Computed values

V_O defect in the interface region of Al₂O₃ on Ge(001), Al₂O₃/Ge(001) interface 1 (upper Ge face), 3.5 Å into the a-Al₂O₃, site coordinated by 3 Al by HISS (remark: one site in one model; shallow levels aren't counted; includes a wider rearrangement of the stack; a lower structure may be missing) -> most stable charge state over the full Ge bandgap 2 e
interstitial O solute at the asymmetric θ-CuAl₂ grain boundary with boundary planes (5̄ 3̄ 4) and (3̄ 2 1) and misorientation angle 31°, MLIP stability rank 80/88 (rank 1 most stable), solute coverage 0.91 atoms/nm² by RPBE (remark: not checked against measurements) -> E_seg (vs. most stable site in bulk CuAl₂, negative = bound) 1.47 eV
Ru(0001), with a quarter layer of O in hcp hollows (2×2), surface Ru atom (bonded to H, O and 9 Ru; 1.1 Å below the adsorbate-free surface's top heavy atom) beside the adsorbed product of the step NH3 → NH2* + H* (NH3 dissociates at a bond to H), coverage 0.99 per nm² by PBEsol ΔSCF on r²SCAN+rVV10 geometries (remark: the product may have lower forms) -> Ru 3d5/2 binding energy (referenced to the Fermi level, calibrated to one measured line) 280.06 eV, Ru 3d5/2 BE shift from the substrate signal 0.07 eV
gas-phase dissociative ionization e⁻ + SnH2(NCMe) → SnH(NCMe) + H⁺ + 2 e⁻, NCMe: acetonitrile by r²SCAN-D4//ωB97X-D3(BJ) (remark: not checked against measurements) -> thermodynamic energy threshold E_thr at 0 K 16.21 eV
molybdenum (Im3̄m, #229), Re solute substituting for Mo at the edge dislocation with Burgers vector 1/2⟨111⟩, 1/2⟨111⟩(110) slip system, dislocation line along ⟨112⟩, one defect every 7.7 Å along the dislocation by PBEsol -> nearest-neighbor distance of Re in the bulk 2.71 angstrom, Lowdin charge of Re, bulk 0.18 e
Ti on Hf's site in free-standing monolayer 1T-HfSe2 by rev-vdW-DF2 (remark: not checked against measurements) -> formation energy when neutral (from hcp Ti and hcp Hf) 0.75 eV
restructured amorphous SiO₂ surface bearing OH groups following uptake of 5.5 HCl per nm², in-plane supercell area: 1.45 nm2 by rev-vdW-DF2//r²SCAN+rVV10 (remark: a rebuilt layer, which a real surface needn't reach; one patch of a glass that a learned potential made) -> change in the vacuum level from the unmodified surface, with potentials aligned deep in the slab 1.01 eV
β1-ZnPd, (110) single crystal, in-plane transport perpendicular to [001], fully diffuse surface scattering (p = 0) by r²SCAN + a Boltzmann size-effect model (remark: not checked against measurements; its bulk resistivity comes from a calculation that missed its lab check) -> 295 K resistivity of a 5 nm-thick film 9.46 μΩ cm, 295 K resistivity of a 10 nm-thick film 7.34 μΩ cm, 295 K resistivity of a 20 nm-thick film 6.12 μΩ cm
amorphous InGaZnO4 of low density (4.75 g/cm³), O atom (neighbours Ga at 1.82 Å (which has 3 O), Ga at 1.84 Å (4 O), In at 2.27 Å (5 O); 3.22 Å from the defect) at an O vacancy (charge +1; the missing O was bonded to 1 In, 2 Ga and 1 Zn; nearest metals Ga at 1.9 Å, Ga at 2.1 Å, In at 2.3 Å, Zn at 2.5 Å and Ga at 2.9 Å) by HSE06 on r²SCAN geometries (remark: a learned potential made the glass; this form is never the stable one in HSE06) -> s contribution to the local spin moment in the PAW sphere 0.008 electrons, p-orbital spin population in the atom's PAW sphere 0.054 electrons
amorphous In-Ga-Zn oxide (In:Ga:Zn = 2:1:1), O atom (bonded to 3 In and 1 Zn; 3.80 Å from the defect) at interstitial H (charge -1; as H on metal; nearest metals Zn at 1.7 Å, In at 2.0 Å, Ga at 2.7 Å, In at 3.2 Å and In at 3.3 Å) by r2SCAN (remark: not checked against measurements; a learned potential made the glass; usually not the lowest form at this charge; without the cell's charged background, about 0.2 eV higher per unit of positive charge; with the core hole its sign may differ) -> initial-state chemical shift of the O 1s binding energy from its mean in the defect-free film 0.02 eV, initial-state O 1s core-level shift (CLS) from the same atom's binding energy in the pristine structure 0.02 eV
clean Si(100)-p(2×2) surface with asymmetric dimers, O atom (bonded to H and C, and to Si of the surface) of intact adsorbed EtOH, coverage 0.85 × 10¹⁴ cm⁻² by r²SCAN ΔSCF on r²SCAN+rVV10 geometries -> O 1s binding energy (referenced to the vacuum level of the adsorbate-free surface, calibrated to one measured line) 539.88 eV
the gas-phase dissociative electron attachment e⁻ + AlCl(NH2)2 → AlCl(NH2) + NH2⁻ by B2GP-PLYP-D3(BJ)//ωB97X-D3(BJ) (remark: not checked against measurements) -> thermodynamic energy threshold E_thr at 0 K 3.89 eV
model 2 of the SiO₂/Si(111) interface, Si dangling bond (backed by three Si, a centre of the Pb family) near the interface, d = 1.6 Å into Si from interface 1, εF at EV of Si, vs. H₂ molecules by HISS (remark: one site in one model; not checked against measurements) -> E_f from the H-passivated site, q = +1 1.10 eV, E_f from the H-passivated site, q = 0 1.26 eV, E_f from the H-passivated site, q = -1 2.54 eV
bixbyite In2O3 (Ia-3), C on O's site next to Ga on In's site, charge +2, on the In site with 6 O at 2.13 to 2.23 Å by r2SCAN (remark: such values missed their lab check, which had only other elements) -> In 3d binding energy shift relative to defect-free bulk in the initial-state approximation (single atom 3.0 Å from the defect centre) 0.96 eV, In 3d binding energy shift relative to defect-free bulk in the initial-state approximation (single atom 3.1 Å from the defect centre) 0.90 eV, In 3d binding energy shift relative to defect-free bulk in the initial-state approximation (single atom 3.3 Å from the defect centre) 0.94 eV, In 3d binding energy shift relative to defect-free bulk in the initial-state approximation (single atom 3.4 Å from the defect centre) 1.05 eV, In 3d binding energy shift relative to defect-free bulk in the initial-state approximation (single atom 3.6 Å from the defect centre) 1.09 eV, initial-state contribution to the In 3d XPS binding-energy shift from the pristine crystal, averaged over 2 atoms 3.8 Å from the defect centre 0.74 eV
gas-phase reaction Li(iPrCp) → Li + iPrCp by PBE0-D3(BJ) -> min. d(Li-C) to the dissociating ligand, reactant structure 2.078 angstrom, longest Li–C distance to the leaving group in the reactant 2.098 angstrom, total bond order to the leaving ligand (Wiberg-Mayer analysis) 0.25, QTAIM charge of the leaving ligand in the reactant -0.87 e, non-ZPE-corrected dissociation energy to fragments in their unrelaxed geometries 359 kJ/mol
gas-phase formation of TiClI₃ and SiCl₃I from TiI₄ and SiCl₄ via ligand exchange by ωB97M-V//ωB97X-D3(BJ) -> transmission coefficient κ (Eckart tunneling, highest TS, 100 °C) 1, transmission coefficient κ (Eckart tunneling, highest TS, 200 °C) 1, transmission coefficient κ (Eckart tunneling, highest TS, 300 °C) 1, transmission coefficient κ (Eckart tunneling, highest TS, 400 °C) 1
SiGe:In (F-43m, N_In = 2.2×10²⁰ cm⁻³, 0.926% of Si sites), ordered alloy, periodic neutral dopants on -43m-symmetry sites, pristine r2SCAN cell by r2SCAN (remark: not checked against measurements) -> avg. NN bond length at the In atom 2.553 angstrom, off-site displacement of the indium atom 0.00 angstrom, mean undoped-host bond length at the substitution site 2.402 angstrom
gaseous GeCl2I⁺, singlet, cation of: dichloroiodogermyl radical by ωB97X-D3(BJ) -> central atom–ligand distance d(Ge–Cl) 2.051 angstrom, Ge–I distance 2.368 angstrom, Cl-Ge-Cl bond angle 116 deg, angle Cl-Ge-I 122 deg
amorphous Al₂O₃ surface with an OH density of 7.2 nm⁻², reaction O-[C3H9Si]* + MoCl5 → O-MoCl4* + [C3H9Si]Cl at a full inhibitor layer of (dimethylamino)trimethylsilane (bound by SiMe3(NMe2) + H* → SiC3H9* + C2H7N; 2.7 per nm²), 1.11 nm² periodic slab model by r²SCAN+rVV10 (remark: one patch of a glass that a learned potential made; the slab has a lower form) -> Si–Cl distance between the reacting atoms in the transition state 2.44 angstrom, Mo–O distance between the reacting atoms in the transition state 1.89 angstrom, Si–O distance between the reacting atoms in the transition state 2.20 angstrom, Mo–Cl distance between the reacting atoms in the transition state 2.47 angstrom
In-Ga-Zn oxide (amorphous, 4:1:1 metal atomic ratio), O atom (neighbours In at 2.10 Å (which has 6 O), In at 2.11 Å (5 O), Zn at 2.14 Å (4 O), In at 2.18 Å (4 O); 2.7 Å from the defect) at an O vacancy (charge 0; the missing O was bonded to 3 In and 1 Zn; nearest metals Zn at 1.9 Å, In at 2.0 Å, In at 2.1 Å, In at 2.3 Å and In at 3.7 Å), 1 eV broadening applied, energy calibrant: measured ZnO peak by r²SCAN with half a core hole (remark: not checked against measurements; a learned potential made the glass; it may ionize in a larger cell) -> σ_peak (O K-edge absorption, 1st of 4 peaks) 0.93 Mb, O K-edge XANES peak height (absolute cross section, 2nd of 4 peaks) 0.79 Mb, photoabsorption cross-section σ at the 3rd of 4 O K-edge peaks 0.76 Mb, O K-edge XAS intensity at the top of peak 4 of 4 (as a cross section) 0.58 Mb
Si-doped InGaZnO₄ (R3m, 25% of Zn sites substituted, 3.1×10²¹ cm⁻³), non-SOC calculation, crystal with distinct Ga and Zn layers, ordered array of charge-neutral dopants, undoped lattice constants from r2SCAN by HSE06 on r²SCAN geometries (remark: this method missed its lab check) -> increase in the optical gap ΔEg,opt (undoped host, rigid bands, equal electron density) 2.753 eV, optical effective mass m*_opt from rigidly filling the undoped host's conduction band with as many electrons 0.764 mₑ, unscreened intraband plasma energy ħω_p of the dopant-free host with the Fermi level rigidly shifted to the same electron density 3.33 eV
the reaction CH3CH2CH* → CH3CH2C* + H* on Si-terminated TiSi(210) (axes b < c < a) by harmonic transition-state theory on r²SCAN+rVV10//rev-vdW-DF2 (remark: the same calculation in rev-vdW-DF2 missed its lab check on barriers) -> log10 k_fwd (s⁻¹) at 200 °C 3.9, log10 k_fwd (s⁻¹) at 300 °C 5.6, log10 k_fwd (s⁻¹) at 400 °C 6.8, log10 of the reverse rate constant in s⁻¹ at 300 °C, per site at unit coverages 8.1
gaseous SiHClI2, name: chlorodiiodosilane by binary-encounter-Bethe (BEB) theory on Hartree-Fock orbitals with an ωB97M-V threshold (remark: not checked against measurements) -> peak electron-impact total ionization cross section (TICS) 16.1 Å², electron ionization (EI) cross-section peak energy 59 eV
W(110) (clean surface), Cl atom (bonded to 3 W of the surface) of reacted ClF3 (split into Cl (on W) and 3 × F (on W)), coverage 0.88 × 10¹⁴ cm⁻² by RPBE ΔSCF on r²SCAN+rVV10 geometries (remark: not checked against measurements; other products may be lower) -> Cl 2p3/2 chemical shift from chlorine bonded to 3 F in the free ClF₃ molecule, vacuum-referenced by adding the adsorbate-free surface's work function -8.13 eV
gaseous Mo(NtBu)Br, name: bromo(tert-butylimido)molybdenum by ωB97M-V//ωB97X-D3(BJ) (remark: not checked against measurements) -> VIE 7.74 eV, adiabatic ionisation potential (AIP) 7.26 eV, electron affinity at the fixed neutral geometry 1.31 eV, EA_ad 1.42 eV, anion vertical electron detachment energy (VEDE) 1.45 eV
aqueous half-reaction [Ru(HO2)(H2O)5]³⁺ + e⁻ ⇌ [Ru(HO2)(H2O)5]²⁺, ligand, in any protonation state: peroxide by ωB97M-V/SMD//B3LYP-D4 with no outer waters and a literature proton hydration energy (remark: this method missed its lab check; the method's mean absolute error on like measurements is 0.49 V; a structure keeps a stray imaginary mode; a ligand is largely a radical, so the oxidation state is only formal) -> standard reduction potential E° versus the standard hydrogen electrode 2.19 V
B-doped wurtzite AlN with B on 16.7% of cation sites, filling adjacent (0001) planes one after another, stress-free conditions, Al₄₀B₈N₄₈ computational cell, concerted polarization reversal of the whole cell via the layered hexagonal geometry by PBEsol (remark: the same calculation in r2SCAN+rVV10 missed its lab check; real films switch at far lower fields) -> intrinsic coercive field for forward switching, from the steepest slope of the energy path 34.3 MV/cm, intrinsic coercive field for backward switching, from the steepest slope of the energy path 34.6 MV/cm
the C40 NbSi2(0001) / 4 atomic planes of hcp Ru(0001) / C40 NbSi2(0001) junction, listed from the bottom up, matched at 1:3:1 surface cells, strained by up to 1.6%, close-packed rows parallel by r2SCAN (remark: this method missed its lab check; an idealized interface) -> interfacial work of adhesion between Ru and the overlying NbSi₂ 5.01 J m⁻²
zinc- and hafnium-codoped wurtzite Al₀.₆₇Sc₀.₃₃N, with 2.08% and 2.08% of cation sites occupied, respectively, zero stress, single Al₃₀Sc₁₆HfZnN₄₈ SQS, monodomain state by r²SCAN+rVV10 (remark: this method missed its lab check) -> d33 24.8 pm/V, d31 -8.9 pm/V, d15 -2.4 pm/V, d33,f (clamped film, along c) 13.02 pm/V
elementary step IrF₅* → IrF₄* + F* on the Si-terminated (011) surface of IrSi (axes b < a < c) by r²SCAN+rVV10//rev-vdW-DF2 (remark: this method puts whole depositions too far uphill) -> reaction energy relative to isolated adsorbed species, without coadsorbate interactions -2.11 eV
reaction BCl₂(AsH₃)⁺(g) → BCl₂(g) + AsH₃⁺(g) by ωB97M-V//ωB97X-D3(BJ) (remark: not checked against measurements) -> 0 K dissociation energy 4.21 eV
carborundum (P6₃mc, #186), 4H structure, tensile strain applied along [21̄1̄0], other strain components free to relax by PBEsol (remark: not checked against measurements) -> engineering tensile strain at peak stress 27.5 %